Compound; Case; Theory; Remark; Result
free-standing ZrO2 slab (parent phase: tetragonal P42/nmc, orientation: (110), cation layers: 6); hkl for a 3.6 × 3.6 × 5.2 Å cell, ε_biax = +1.5%, bare, symmetry enforced; one-shot HSE06 on r2SCAN+rVV10 orbitals and geometries; "not checked against measurements; keeps its phase only while its symmetry is held; the k-mesh can miss a band edge"; electron affinity (from the bulk band edge, mean of both faces) 2.91 eV
free-standing (110)-cut slab of CaF₂-type CeO2 (Fm-3m) containing 8 cation planes; 2 added O (peroxo) per side per 42 Å² cell; one-shot HSE06 on r2SCAN+rVV10 orbitals and geometries; "not checked against measurements; one-shot gaps come out too wide in this compound; the k-mesh can miss a band edge"; "electron affinity (mean of both faces) 2.86 eV; theoretical band gap (counting any surface states) 3.72 eV"
substrate-free brookite-type TiO2 film ((100) orientation, 6 cation layers); orientation given for a 9.2 × 5.4 × 5.1 Å bulk cell, excess oxygen bound as peroxide, 1 O per 28 Å² cell on each surface; one-shot HSE06 on r2SCAN+rVV10 orbitals and geometries; "not checked against measurements; one-shot gaps come out too wide in this compound; the k-mesh can miss a band edge"; electron affinity (from the bulk band edge, mean of both faces) 4.56 eV
unsupported (100) thin film of polar orthorhombic HfO2 (space group Pmn21) with a thickness of 5 metal-atom layers; orientation given in the axes of a 3.4 × 5.1 × 3.8 Å cell, both faces clean; HSE06 on r2SCAN+rVV10 geometries; "not checked against measurements; the k-mesh can miss a band edge"; electron affinity (from the bulk band edge, mean of both faces) 0.86 eV
free-standing (111) slab of monoclinic (P21/c) Hf0.5Zr0.5O2 with 5 cation layers; layered Hf/Zr ordering, 4 adsorbed HF per face, 49 Å² surface cell; r2SCAN+rVV10; "not checked against measurements; sensitive to the arrangement of H; the k-mesh can miss a band edge"; "electron affinity (from the bulk band edge, face with the higher vacuum level) 3.29 eV; electron affinity (from the bulk band edge, face with the lower vacuum level) 3.24 eV"